## one Ta atom on suspended single-layer 1T-HfSe2 with a closest-spaced pair of V_Se, one per face
HSE06+rVV10 on r2SCAN+rVV10 geometries results
remark: the same calculation in r2SCAN+rVV10 missed its lab check; the empty opening is metastable
E_bind at the most favourable binding site, free-atom reference, positive when bound: 5.87 eV
relative energy of the permeation transition state (reference: isolated atom): -4.41 eV
energy of the most strongly bound site measured from the adatom state on the pristine sheet: -1.10 eV
energy relative to an adatom on the pristine sheet at the transition state for passing through: 0.36 eV

## single Ni atom on unsupported graphene with a six-carbon hole (one ring) functionalized with F, one per rim atom on all 6 rim atoms
r2SCAN+rVV10 results
remark: this method missed its lab check; a lower state that displaces an atom of the sheet isn't counted
E_bind at the most favourable binding site, free-atom reference, positive when bound: 1.55 eV
energy at the most stable site relative to bulk Ni: 3.30 eV
energy of the most strongly bound site measured from the adatom state on the pristine sheet: -0.36 eV

## one Ga atom on free-standing monolayer 1H-WS2 with one W vacancy
rev-vdW-DF2 on r2SCAN+rVV10 geometries results
remark: the same calculation in r2SCAN+rVV10 missed its lab check
E_bind at the most favourable binding site, free-atom reference, positive when bound: 4.42 eV
energy of the most strongly bound site measured from the adatom state on the pristine sheet: -3.54 eV

## single Sn atom on free-standing pristine h-BN monolayer
HSE06+rVV10 on r2SCAN+rVV10 geometries results
remark: the same calculation in r2SCAN+rVV10 missed its lab check
E_bind at the most favourable binding site, free-atom reference, positive when bound: 0.53 eV
relative energy of the permeation transition state (reference: isolated atom): 8.52 eV

## Hf adatom on free-standing 1H-WS2 monolayer with a WS_3 vacancy cut from the upper face, one W removed with three of its S neighbours
rev-vdW-DF2 on r2SCAN+rVV10 geometries results
remark: the same calculation in r2SCAN+rVV10 missed its lab check
E_bind at the most favourable binding site, free-atom reference, positive when bound: 8.50 eV
energy of the most strongly bound site measured from the adatom state on the pristine sheet: -6.48 eV

## Cu (No. 225), Zn_Cu-O_i pair, 108-site supercell, pair separation 3.16 Å, 3 common host neighbors, O coordinated by 6 Cu
PBEsol on rescaled r2SCAN geometries results
remark: not checked against measurements
binding energy of the complex (positive if association is favoured): 0.014 eV

## isolated B atom on suspended monolayer h-BN with one N monovacancy, the relaxed defect's two sides differ, and one is called the upper
r2SCAN+rVV10 results
remark: barely checked against measurements
atomic binding energy at the strongest binding site (free-atom reference, exothermic positive): 6.96 eV
energy relative to an adatom on the pristine sheet (at its deepest site): -6.33 eV

## single Ag atom on suspended single-layer 1T-TiS2 with one V_S in the top face
RPBE on r2SCAN+rVV10 geometries results
remark: the same calculation in r2SCAN+rVV10 missed its lab check
E_bind at the most favourable binding site, free-atom reference, positive when bound: 1.34 eV
relative energy of the permeation transition state (reference: isolated atom): 1.07 eV
energy of the most strongly bound site measured from the adatom state on the pristine sheet: -0.04 eV
energy relative to an adatom on the pristine sheet at the transition state for passing through: 2.37 eV